Formula & Space group & System & Theory & Remark & Result \\
\hline
ScMnF$_{5}$ & C2/c, monoclinic & neutral fluorine self-interstitial, 28-atom cell & DFT-PBEsol & - & total magnetization of the cell 19 μB; maximum spin magnetic moment on a single atom 4.070 μB \\
Na$_{2}$LiRhH$_{6}$ & Fm$\bar{3}$m, cubic & neutral vacant lithium site, 40-atom cell & DFT-r2SCAN & - & total magnetization of the cell 0.998 μB; maximum spin magnetic moment on a single atom 0.066 μB \\
zinc-blende ZnS & - & silicon dopant on a sulfur site, 1 in 16 & DFT (LDA) & - & total magnetization of the cell 2 μB; maximum spin magnetic moment on a single atom 0.808 μB \\
MnFeSi$_{4}$ & P4/mmm, tetragonal & lead dopant on a silicon site (next to 4 Mn and 1 Si), 1 in 36 & r2SCAN+rVV10 & doubtful & total magnetization of the cell 9.291 μB \\
ordered HgS$_{0.125}$Te$_{0.875}$ & Fmm2, orthorhombic & vanadium dopant on a mercury site (site 2 of 4), 1 in 16 & DFT-r2SCAN & doubtful: the moment doesn't fit the electron count, so bands are partly filled on this k-mesh & total magnetization of the cell 2.833 μB; maximum spin magnetic moment on a single atom 2.528 μB \\
CaGe2O5 & P-1 & Zn substituting for Ge (site 3 of 3), 1 in 8 & r2SCAN+D3(BJ) & - & total magnetization of the cell 2 μB; maximum spin magnetic moment on a single atom 0.452 μB \\
SnSSe & P6$_{3}$mc, hexagonal & gallium dopant on a tin site, 1 in 8 & HSE06+D3(BJ) & doubtful & total magnetization of the cell 1 μB; maximum spin magnetic moment on a single atom 0.218 μB \\
dicobalt phosphide & Cm, monoclinic & - & DFT-HSE06 & - & total magnetization of the cell 17 μB; maximum spin magnetic moment on a single atom 1.839 μB \\
Ti2Mo2S7Te & P3m1 & neutral S vacancy (site 4 of 7), 36-atom cell & v2-sregTM & doubtful & total magnetization of the cell 2.148 μB \\
Mn2Cl2BrI & Cm & neutral Cl vacancy (site 2 of 2), 24-atom cell & rVV10 & - & total magnetization of the cell 0.985 μB; maximum spin magnetic moment on a single atom 4.472 μB \\
Sr$_{2}$ZnTeO$_{6}$ & C2/m, monoclinic & silver dopant on a zinc site, 1 in 4 & DFT-r2SCAN & - & total magnetization of the cell 1 μB; maximum spin magnetic moment on a single atom 0.482 μB \\
Ag3VS3Se & R3m & Pb substituting for Ag, 1 in 12 & r2SCAN+rVV10 & - & total magnetization of the cell 1 μB; maximum spin magnetic moment on a single atom 0.933 μB \\
In$_{2}$Al$_{2}$P$_{3}$As & P3m1, trigonal & neutral vacant indium site (site 2 of 2), 32-atom cell & DFT-PBEsol & doubtful & total magnetization of the cell 0.940 μB \\
squaric acid (C$_{2}$HO$_{2}$) & - & bromine dopant on an oxygen site (site 4 of 4), 1 in 16 & mTASK & - & total magnetization of the cell 0.997 μB; maximum spin magnetic moment on a single atom 0.340 μB \\
Al5P4Sb & I-4 & neutral Al-on-Sb antisite, 40-atom cell & rev-vdW-DF2 & - & total magnetization of the cell 1.998 μB; maximum spin magnetic moment on a single atom 0.157 μB \\
In$_{3}$Al$_{3}$P$_{5}$As & P1, triclinic & silicon dopant on an indium site (site 2 of 3), 1 in 6 & TM & doubtful & total magnetization of the cell 0.222 μB; maximum spin magnetic moment on a single atom 0.030 μB \\
Ga2Al2PAs3 & Cm & neutral Ga vacancy (site 3 of 3), 32-atom cell & MS0 & doubtful: the moment doesn't fit the electron count, so bands are partly filled on this k-mesh & total magnetization of the cell 1.593 μB; maximum spin magnetic moment on a single atom 0.282 μB \\
K$_{2}$NaCrH$_{6}$ & Fm$\bar{3}$m, cubic & neutral chromium self-interstitial, 30-atom cell & DFT-r2SCAN & doubtful: the moment doesn't fit the electron count, so bands are partly filled on this k-mesh & total magnetization of the cell 14.37 μB; maximum spin magnetic moment on a single atom 4.056 μB \\
CsGdTe$_{4}$ & P4/nbm, tetragonal & neutral gadolinium self-interstitial, 24-atom cell & DFT-HSE06 & doubtful & total magnetization of the cell 34.5 μB; maximum spin magnetic moment on a single atom 6.905 μB \\
TlHgInCl6 & P312 & neutral In interstitial, 27-atom cell & AM05 & - & total magnetization of the cell 1 μB; maximum spin magnetic moment on a single atom 0.348 μB \\
Ca3MnN3 & Cmcm & neutral Mn vacancy, 56-atom cell & r2SCAN+rVV10 & doubtful: the moment doesn't fit the electron count, so bands are partly filled on this k-mesh & total magnetization of the cell 2.701 μB; maximum spin magnetic moment on a single atom 1.480 μB \\
SrLa$_{2}$HfO$_{6}$ & R3, rhombohedral & neutral vacant lanthanum site (site 1 of 2), 40-atom cell & r2SCAN+rVV10 & - & total magnetization of the cell 3 μB; maximum spin magnetic moment on a single atom 0.565 μB \\
GaAl$_{2}$B$_{2}$N$_{5}$ & Imm2, orthorhombic & zinc dopant on a gallium site, 1 in 5 & mTASK & - & total magnetization of the cell 0.997 μB; maximum spin magnetic moment on a single atom 0.303 μB \\
AgCd2InSe4 & I-42m & Zr substituting for In, 1 in 4 & DFT-PBEsol & doubtful & total magnetization of the cell 0.185 μB; maximum spin magnetic moment on a single atom 0.098 μB \\